DFT results

* TiPdPb (Pnma): PBEsol modulus of rigidity 38 GPa, E-modulus 103 GPa
* moganite (silicon dioxide): r²SCAN modulus of rigidity 29 GPa, E-modulus 64 GPa [observed: SiO2 (amorphous, fused silica): Young's modulus 69 GPa (fiber); SiO2 (amorphous, vitreous): shear modulus 31 GPa (298 K)]
* GaAlP2 (Cm): r²SCAN modulus of rigidity 46 GPa, E-modulus 114 GPa
* V₄Mo₂O₁₅ (C2/m): r2SCAN+U modulus of rigidity 35 GPa, E-modulus 87 GPa
* K₄Ge₄TaNb₃O₂₀ (P2₁): r²SCAN modulus of rigidity 43 GPa, E-modulus 105 GPa
* Pt₇I₂Br₁₂ (Cmce): r²SCAN modulus of rigidity 2 GPa, E-modulus 7 GPa
* Ca₄Ti₂Ta₃N₉ (P2/m): PBEsol modulus of rigidity 156 GPa, E-modulus 377 GPa
* Bi₈Fe₅Cr₃O₂₄ (P1): r2SCAN+U modulus of rigidity 56 GPa, E-modulus 145 GPa
* BaTb₂S₄ (Pnma): r2SCAN+rVV10 modulus of rigidity 35 GPa, E-modulus 89 GPa
* CsHgBr₃ (Pm3̄m): r2SCAN+rVV10 modulus of rigidity 12 GPa, E-modulus 31 GPa
* FeCu3Al6 (P-3m1): r²SCAN modulus of rigidity 84 GPa, E-modulus 205 GPa
* Sc₆O₅ (C2/m): r²SCAN modulus of rigidity 84 GPa, E-modulus 216 GPa